r²SCAN+rVV10 run on H-terminated Si(001)-(2×1) with rebonded SB steps, reaction BH3(g) + H* → BH2* + H2(g) (exchange with a surface group; the two bonds swap partners) at a surface Si atom that is rebonded to a step, in-plane supercell area 4.73 nm² finished: ZPE(adsorbed state before reaction) − ZPE(separated reactants) = 0.12 eV
r²SCAN+rVV10 run on clean Mo(110) surface, etch step HCl(g) → Cl (on 3 Mo) + H (on 3 Mo) (HCl breaking its H-Cl bond), 1.12 nm² slab cell finished: ZPE correction to E_ads before reaction = 0.03 eV, ZPE(product) − ZPE(separated reactants) = 0.02 eV
r²SCAN+rVV10 run on otherwise H-terminated Si(001)-(2×1), reaction SiHCl(g) → SiHCl* (addition to dangling bonds; the Si atom bridges the two sites) at the two atoms of one dimer (bare Ge and bare Ge), in-plane supercell area 2.36 nm² (remark: one of the step's bonds has already formed) finished: ZPE(adsorbed state before reaction) − ZPE(separated reactants) = 0.07 eV
r²SCAN+rVV10 run on bare α-quartz SiO2(0001), closed by siloxane bridges, reaction MeOH → OMe* + H* (dissociative adsorption), 1.44 nm² cell finished: change in zero-point energy upon adsorption, before any reaction = 0.03 eV
r²SCAN+rVV10 run on hydroxylated α-Al2O3(0001), with 15.3 bridging OH per nm², reaction O-SiMe3* + TiCl4 → O-TiCl3* + SiMe3Cl (inhibitor's displacement; following O-H* + SiMe3(NMe2) → O-SiMe3* + HNMe2; the grafted Si is bonded to one O of the surface), 1.37 nm² cell finished: ZPE(adsorbed state before reaction) − ZPE(separated reactants) = 0.01 eV
r²SCAN+rVV10 run on Ge(111) terminated with one Cl per outermost Ge atom, etch step (*Ge)3GeCl + H(g) → (*Ge)2GeHCl + *Ge• (H• breaking the Ge-Ge back bond), 1.25 nm² slab cell finished: ZPE correction to E_ads before reaction = 0.02 eV
r²SCAN+rVV10 run on β-Si3N4(0001) with 6.0 NH2 and 6.0 NH per nm², etch step (*N)SiF3 + NH3(g) → *NH + SiF3(NH2)(g) (NH3 breaking the last Si-N back bond; once the site has reacted with 2 HF), 1.50 nm² cell finished: ZPE correction to E_ads before reaction = 0.09 eV, zero-point energy correction to the reaction energy, from separated reactants to separated products = 0.03 eV